First-principles data

| Crystal | Space group | Case | Method | Remark | Substitution energy E_sub [eV] |
|---|---|---|---|---|---|
| monoclinic ZrSe3 | P2_1/m | Ti substituting for Se (TiSe) (site 3 of 3), substituted fraction x = 1/24 | r²SCAN+D3(BJ) | doubtful: it includes the strain energy of another functional's geometry | 2.56 |
| Mg13Ag2 | P-1 | Cd substituting for Ag, 1 in 6 | LDA | doubtful: it includes the strain energy of another functional's geometry | 0.27 |
| alpha-NiMoO4 | C2/m | Ta substituting for Ni (TaNi) (site 1 of 2), substituted fraction x = 1/4 | HSE | doubtful: it includes the strain energy of another functional's geometry | -2.44 |
| trigonal BaCa2MgSi2O8 | P-3 | Na substituting for Ca (NaCa), substituted fraction x = 1/6 | GGA-PBEsol | - | 4.81 |
| trigonal Sc6WSb2 | P31m | Zr substituting for Sc (ZrSc) (11-fold site), substituted fraction x = 1/18 | rev-vdW-DF2 | doubtful: it includes the strain energy of another functional's geometry | 0.30 |
| orthorhombic Na2ZnGe2Se6 | Fmmm | As substituting for Se (AsSe) (2-fold site), substituted fraction x = 1/24 | HSE | - | 1.62 |
| Cu2ZnSnSe4 | I-42m | Zr substituting for Cu, 1 in 10 | HSE | - | 0.39 |
| rhombohedral Y2CBr2 | R-3m | Ge substituting for C (GeC), substituted fraction x = 1/7 | HSE06+D3(BJ) | - | 0.17 |
| Hf2Ti2SnS10 | - | As substituting for S (AsS) (next to 1 Sn and 2 Ti) in a sheet, substituted fraction x = 1/30 | GGA-PBEsol | doubtful | 2.24 |
| trigonal LaPtSn | P31m | In substituting for Sn (InSn), substituted fraction x = 1/9 | HSE | - | 0.04 |
| cubic Mg6ZrO8 | Fm-3m | S substituting for O (SO) (5-fold site), substituted fraction x = 1/32 | GGA-PBEsol | - | 3.61 |
| gupeiite (Fe3Si) | - | Ta substituting for Fe (TaFe) (next to 4 Fe and 4 Si), substituted fraction x = 1/24 | r²SCAN+rVV10 | - | 0.61 |
| tetragonal CaZnIn5 | P4/mmm | Au substituting for Zn (AuZn), substituted fraction x = 1/4 | WC | doubtful: it includes the strain energy of another functional's geometry | -0.72 |
| tetragonal LaYAl2 | P4/mmm | Pb substituting for Al (PbAl), substituted fraction x = 1/16 | PET-OMat-S (machine-learned potential) | - | 0.01 |
| trigonal Ga2AlP2As | P3m1 | S substituting for P (SP) (site 3 of 4), substituted fraction x = 1/12 | SG4 | - | 0.51 |
| tetragonal BeZn4S5 | I-4m2 | In substituting for Zn (InZn) (site 2 of 2), substituted fraction x = 1/20 | GGA-PBEsol | - | 2.15 |
| tetragonal Sc9ZrAl2 | P4/mmm | In substituting for Al (InAl), substituted fraction x = 1/4 | GGA-PBEsol | - | -0.27 |
| Sr3Pt7Zn2 | C2/m | Ni substituting for Zn, 1 in 6 | BEEF-vdW | doubtful: it includes the strain energy of another functional's geometry | 0.84 |
| tetragonal Rb2MnCl4 | I4/mmm | I substituting for Cl (ICl) (next to 1 Mn), substituted fraction x = 1/16 | LDA | doubtful: it includes the strain energy of another functional's geometry | 0.87 |
| triclinic Ta4Pt5Ge5 | P1 | Bi substituting for Ge (BiGe) (9-fold site), substituted fraction x = 1/10 | HSE | doubtful: it includes the strain energy of another functional's geometry | 2.16 |
| trigonal GaAl3Sb4 | P3m1 | Si substituting for Ga (SiGa), substituted fraction x = 1/4 | LAK | doubtful: it includes the strain energy of another functional's geometry | 1.74 |
| ScSbSe3 | - | Pb substituting for Sb (PbSb) in a sheet, substituted fraction x = 1/4 | LDA | doubtful: it includes the strain energy of another functional's geometry | 0.00 |
| triclinic SnGeSSe3 | P-1 | Te substituting for Se (TeSe) (site 1 of 3), substituted fraction x = 1/12 | rVV10 | - | 0.30 |
| orthorhombic Zn2HfO4 | Pbam | Nb substituting for Hf (NbHf), substituted fraction x = 1/4 | GGA-PBEsol | doubtful: two programs disagree under PBEsol | 3.19 |